{"compound": "densified glassy SiO2", "system": "reaction Si-O + HCl → Si-Cl + H-O of one molecule with one Si-O bond, at one 1.64 Å bond picked for a low transition state, with the attacked Si bonded to 4 O, and the leaving O to 2 Si at an angle of 133° to the bond", "method": "r2SCAN+rVV10", "remark": "barely checked against measurements; the glass is a bond-switching model; probably about 0.2 eV too low, to judge by coupled cluster on molecules; a higher saddle may lie on the way", "ΔE‡ (relative to the separated gas molecule and glass) [eV]": 0.62, "activation energy Ea from the lowest-energy pre-reaction state at the bond [eV]": 0.62}
{"compound": "gaseous triaz", "system": "name: the neutral radical of the 1,3-diisopropyltriazenido ligand", "method": "CCSD(T)//ωB97X-D3(BJ)", "remark": "not checked against measurements", "first vertical ionization energy [eV]": 7.92, "vertical electron affinity (VEA) [eV]": 1.29, "vertical electron detachment energy of the anion [eV]": 2.36}
{"compound": "diffusion of the pair of substitutional Si and a vacancy on Ni sites along the Σ9 (221)[1-10] symmetric tilt grain boundary in CsCl-type NiAl", "method": "DFT-PBEsol", "remark": "not checked against measurements; a path might leave an antisite behind; a lower path may exist", "migration energy barrier in the [1-10] direction [eV]": 2.32, "migration energy barrier in the [11-4] direction [eV]": 2.78}
{"compound": "second transition state in the aqueous cleavage of the Si-Ge bond of SiH(OH)2-GeH3 (a cluster model of SiGe) by F⁻ with NH4⁺", "system": "3 further explicit waters, etchant at 1 mol/L, its parts already together, associative path; at this point: Si-Ge breaks", "method": "B3LYP-D4/C-PCM", "d(Si–Ge) for the bond to the leaving group [Å]": 3.049, "imaginary frequency (absolute value) [cm-1]": 99}
{"compound": "Mn-doped Si (Fd-3m, 3.9×10²⁰ cm⁻³, 0.781 at.% substitutional Mn)", "system": "periodic array of neutral dopants, at the undoped r2SCAN lattice, no spin-orbit coupling", "method": "LAK on r2SCAN geometries", "remark": "not checked against measurements; the valence band edge is ill-defined", "calculated centre of gravity of the majority-spin impurity band in the band gap above the top of the valence band [eV]": 0.50, "calculated lowest energy of the dopant-induced majority-spin band in the gap, referenced to the top of the valence band [eV]": 0.16, "calculated top of the majority-spin in-gap impurity band relative to the VBM [eV]": 0.76, "in-gap impurity band filling (majority spin) [%]": 33, "Mn contribution to the majority-spin impurity band in the band gap [%]": 31, "weight on the first coordination shell of Mn of the majority-spin impurity band (IB) within the bandgap [%]": 28}
{"compound": "amorphous In-Zn-O with In:Zn = 1:5", "system": "O atom (bonded to 4 Zn; 3.88 Å from the defect) at interstitial H (charge +1; as a hydroxyl; nearest metals Zn at 2.3 Å, Zn at 2.3 Å, Zn at 2.6 Å, Zn at 2.6 Å and Zn at 2.7 Å)", "method": "HSE06 on r2SCAN geometries", "remark": "such values missed their lab check; a learned potential made the glass", "¹⁷O quadrupolar coupling constant C_Q [MHz]": -2.22}
{"compound": "amorphous SiO2 containing one OH for every six silicon atoms (simulated as Si36O75H6)", "system": "reaction Si-OH + H2S → Si-SH + H2O of one molecule with one Si-OH bond, at one 1.62 Å bond picked for a low product, with the attacked Si bonded to 4 O, and the leaving O to 1 H and 1 Si at an angle of 118° to the bond", "method": "rev-vdW-DF2 on r2SCAN+rVV10 geometries", "remark": "the same calculation in r2SCAN+rVV10 missed its lab check on reaction energies; the glass is a bond-switching model", "ΔE_rxn (vs. free molecule + empty glass, by-product removed to the gas phase, negative = favourable) [eV]": 0.45}
{"compound": "wurtzite AlN", "space_group": "P63mc", "system": "Y on Al's site next to interstitial H, charge 0, spin 1/2, about Cs symmetry, nucleus: Al with 4 N at 1.87 to 1.89 Å, 4.08 Å from the atom with the most spin", "method": "PBEsol on HSE06 geometries", "remark": "this charge is never the stable one; the isotropic part lacks core polarization", "isotropic component of the aluminum-27 hyperfine interaction [MHz]": 17.1, "²⁷Al anisotropic hyperfine constant b (A∥ = a + 2b) [MHz]": 1.53}
{"compound": "reaction Al(N(CH3)2)F2* → Al(N(CH3)2)F* + F* on Al-terminated D023-ZrAl3(110)", "method": "optB88-vdW//rev-vdW-DF2", "remark": "this method puts whole depositions too far uphill", "energy of reaction with all species adsorbed separately [eV]": 0.30}
{"compound": "bilayer-stepped 4H-SiC(000-1), otherwise H-saturated", "system": "reaction SiH2Cl* + H* → SiH2* + HCl(g) (elimination from an adsorbed fragment; the group's Cl leaves with the other site's H, and its Si atom bonds to that site) at an atom of a step's edge and a top atom bonded to it (Si-SiH2Cl and C-H), 2.62 nm² cell", "method": "r2SCAN+rVV10", "transition-state interatomic distance of the Cl–H bond made in the reaction [Å]": 1.92, "transition-state interatomic distance of the Si–C bond made in the reaction [Å]": 2.01, "d(Si–Cl) at the TS (bond cleaved) [Å]": 2.92, "d(C–H) at the TS (bond cleaved) [Å]": 1.17, "lower limit of the transition-state imaginary frequency [cm-1]": 80}
{"compound": "copper", "space_group": "Fm-3m", "system": "ordered alloy with antimony at a site fraction x = 1/16 on the copper sublattice, neutral Cu15Sb cell of symmetry Im-3m, in tension along [110], other stresses relaxed", "method": "DFT-r2SCAN", "E_strain at tensile strain ε = 8.8% [meV per atom]": 18.9, "E_strain at tensile strain ε = 10% [meV per atom]": 22.0}
{"compound": "Ta(NtBu)(NEt2)3 adsorbed on bare bixbyite In2O3(111)", "system": "coverage 0.56 per nm², intact", "method": "r2SCAN+rVV10", "surface deformation energy [eV]": 0.79, "adsorbate strain energy (distortion/interaction analysis) [eV]": 1.79, "interaction energy between the deformed adsorbate and the deformed surface [eV]": -5.20, "E_ads,nl (nonlocal dispersion part of the adsorption energy) [eV]": -1.42}
{"compound": "gaseous ZnMeI", "system": "name: iodo(methyl)zinc", "method": "binary-encounter-Bethe (BEB) theory on G0W0 levels//ωB97X-D3(BJ)", "remark": "not checked against measurements", "electron kinetic energy at the ionisation cross-section peak (E_peak) [eV]": 65}
{"compound": "shorted capacitor of polar (Pca21) Hf0.5Zr0.5O2 (001) on Ti-ended TiN(111) and under Au(111)", "system": "8 cation planes thick, ordered alloy, rock-salt TiN and fcc Au strained to fit the film, abrupt single-domain model, polarization counted from cubic fluorite, at the top electrode", "method": "PBEsol on r2SCAN+rVV10 geometries", "remark": "the same calculation in r2SCAN+rVV10 missed its lab check; an electrode reconstructed; includes any change in the interface's bonding", "n-type Schottky barrier for P away from the electrode relative to P toward it [eV]": -1.00}
{"compound": "first transition state in the aqueous cleavage of the Ge-Ge bond of GeH2(GeH3)-GeH3 (a cluster model of germanium) by OH⁻", "system": "4 further explicit waters, etchant at 1 mol/L, direct path with no adduct; at this point: Ge-O forms and Ge-Ge breaks", "method": "B3LYP-D4/C-PCM", "germanium–germanium separation along the bond to the leaving group [Å]": 2.576, "imaginary frequency (absolute value) [cm-1]": 81, "Ge···O distance for the bond being formed [Å]": 2.271, "entering group–reaction centre–leaving group angle [deg]": 175}
{"compound": "C-type scandium oxide", "system": "Ta_{Sc} defect, on the 24d site with 6 O neighbours at a mean 2.12 Å", "method": "G₀W₀@r2SCAN + r2SCAN relaxation energies", "remark": "spin-orbit coupling matters here, and is left out; less sure for a partly filled d or f shell; the host's gap may be too narrow; not converged with the cell's size; not checked against measurements", "(0/1-) charge transition level above the VBM [eV]": 5.42}
{"compound": "clean C54 TiSi2(001) surface", "system": "surface Ti atom (bonded to 8 Si, and to Cl of the adsorbate; 0.1 Å above the adsorbate-free surface's top heavy atom; one of 2 alike) beside reacted MoOCl4 (split into Cl2Mo (on Si and Ti), O (on Si and Ti) and 2 × Cl (on Ti)), coverage 0.64 per nm²", "method": "r2SCAN ΔSCF on r2SCAN+rVV10 geometries", "remark": "its lab check passed, but had no case like this; the thin slab distorts; the surface is metastable, as it has a lower form; its calibration, in a metal, may not carry over; other products may be lower", "Ti 2p3/2 core-level binding energy (CLBE, Fermi-level reference, aligned to one measured peak) [eV]": 454.24}
{"compound": "reaction Ru(EtCp)(dmpd)* → Ru(cyclo[C(CH2CH3)CCHCHCH])(dmpd)* + H* on Ru(10-15) precovered with 5.9 CO per nm²", "system": "1.69 nm² cell, dmpd: 2,4-dimethylpentadienyl", "method": "rev-vdW-DF2", "remark": "the barrier may be too high, as the path starts above the reactants' lowest state", "carbon-hydrogen distance in the activated complex (bond being broken) [Å]": 1.56, "magnitude of the imaginary vibrational wavenumber at the saddle point, slab kept rigid [cm-1]": 669, "net Bader charge of the adsorbate at the transition state [e]": -0.34, "zero-point vibrational energy correction to the forward reaction barrier [eV]": -0.15}
{"compound": "cubic gold", "space_group": "Fm-3m", "system": "unsupported (111) film with a thickness of 0.71 nm, made, 3 atomic layers, with 6.8 O atoms/nm² adsorbed in an ordered layer on the top face", "method": "DFT-r2SCAN", "remark": "partly reconstructed from the ideal cut; the adsorbed layer is unstable against desorbing as molecules", "separation of atomic planes 1 and 2 from the top after relaxation [Å]": 2.665, "separation of atomic planes 2 and 3 from the top after relaxation [Å]": 2.430}
{"compound": "C on Si's site with added F near the interface of SiO2 on the polar faces of 4H-SiC", "system": "5.8 Å into the 4H-SiC from interface 1, the Si face, (0001), of 4H-SiC against SiO2", "method": "DFT-HSE06", "remark": "one site in one model; a metastable level; includes a wider rearrangement of the stack; this method missed its lab check", "Et − Ev (+3/+2), 4H-SiC [eV]": 1.01, "Et − Ev (+2/+1), 4H-SiC [eV]": 0.67}
{"compound": "La2O3 with an amorphous structure", "system": "reaction La-O + CH3OH → La-OCH3 + H-O of one molecule with one La-O bond, at one 2.41 Å bond picked as typical, with the attacked La bonded to 6 O, and the leaving O to 4 La at angles of 95°, 98° and 110° to the bond", "method": "PBE0-D3(BJ) on r2SCAN+rVV10 geometries", "remark": "a learned potential made the glass; the molecule falls apart with no barrier; the attacked bond doesn't fully break; the search may have missed a lower form", "calculated band gap Eg of the simulation cell (Γ point, product) [eV]": 5.67}
{"compound": "reaction Hf(CH3NCH2)(N(CH3)2)3* → Hf(N(CH3)2)3* + CH3NCH2* on Si-terminated HfSi(210) (axes b < c < a)", "method": "harmonic transition-state theory on rev-vdW-DF2", "remark": "this method missed its lab check on barriers", "log10(k1/s⁻¹), forward step, T = 200 °C": 5.5, "log10(k1/s⁻¹), forward step, T = 300 °C": 6.9, "log10(k1/s⁻¹), forward step, T = 400 °C": 7.9, "log10 of the reverse rate constant in s⁻¹ at 300 °C, per site at unit coverages": 4.8}
{"compound": "otherwise Cl-covered Ge(001)-2×1", "system": "reaction C2H4(g) → C2H4* (addition to dangling bonds; one C atom bonds to each site) at the two atoms of one dimer (bare Ge and bare Ge), 2.56 nm² cell", "method": "HSE06-D3(BJ)//r2SCAN+rVV10 with a ωB97M-V cluster correction", "remark": "r2SCAN+rVV10 missed its lab check on barriers", "forward reaction barrier from the adsorbed state [eV]": 0.57, "ΔE‡ measured from the infinitely separated reactants [eV]": -0.51, "ΔE‡_rev [eV]": 1.18}
{"compound": "phosphosilicate glass with one P to eight Si (modelled as Si32P4O74)", "system": "one Cl2 molecule, at one cell's bottleneck, in a ring of 9 Si, 1 P and 10 O atoms, centred 2.17 Å from the nearest atom of the undisturbed glass, closest contact Cl to O 2.72 Å", "method": "transition-state theory on r2SCAN+rVV10", "remark": "not checked against measurements; the glass is a bond-switching model; uncertain by an order of magnitude or more; a real film may be far more permeable", "log₁₀[P/(mol m⁻¹ s⁻¹ Pa⁻¹)] (that cell, dilute gas, 25 °C)": -36.2, "log₁₀[P/(mol m⁻¹ s⁻¹ Pa⁻¹)] (that cell, dilute gas, 200 °C)": -28.8, "log₁₀[P/(mol m⁻¹ s⁻¹ Pa⁻¹)] (that cell, dilute gas, 400 °C)": -24.9, "log₁₀[P/(mol m⁻¹ s⁻¹ Pa⁻¹)] (that cell, dilute gas, 900 °C)": -20.9}